DFT results

compound, symmetry, system, functional, remark, E_form [eV]
GaN, -, "neutral Ga-on-N antisite, under +0.75% of biaxial strain in the (0001) plane, 36-atom cell, N-rich", PW91, doubtful: it includes the strain energy of another functional's geometry, 7.82
trigonal Se, -, "neutral H interstitial defect, under +3% of biaxial strain in the (0001) plane, 27-atom cell, from the pure elements", PET-OMat-S+D3(BJ) (machine-learned potential), -, 0.69
Sn3SiGe4, P-43m, "neutral Cu interstitial, 32-atom cell, from the pure elements", PBE, -, 1.45
ZnCdO2, No. 31, "neutral O self-interstitial, 32-atom cell, from the pure elements", r²SCAN+rVV10, doubtful: it includes the strain energy of another functional's geometry, 1.26
BiKF6, No. 206, "neutral K monovacancy, 32-atom cell, from the pure elements", PBEsol+D3(BJ), -, 8.69
Ni2Zr, No. 227, "neutral Ni-on-Zr antisite, 24-atom cell, Ni-rich", PBEsol, -, -1.68
GaScN2, No. 166, "neutral N monovacancy, 28-atom cell, from the pure elements", PET-OMat-S (machine-learned potential), -, 3.08
C, No. 141, "neutral H interstitial defect, under -1% of biaxial strain in the (001) plane, 32-atom cell, from the pure elements", MACE-MPA-0 (machine-learned potential), -, 3.84
MoWSi2C4, No. 156, "neutral Si monovacancy (site 2 of 2), 32-atom cell, from the pure elements", MACE-MPA-0 (machine-learned potential), -, 5.53
Li2GeTeO6, No. 146, "neutral Te-on-Li antisite (3-fold site), 40-atom cell, from the pure elements", PBE, doubtful, 5.85
Ru2HfSrSi2, No. 99, "neutral Ru-on-Hf antisite, 24-atom cell, from the pure elements", r²SCAN, doubtful: it includes the strain energy of another functional's geometry, 2.39
Au3Cd, Pm-3m, "neutral O interstitial, 32-atom cell, Cd-rich", MACE-MPA-0 (machine-learned potential), -, 0.32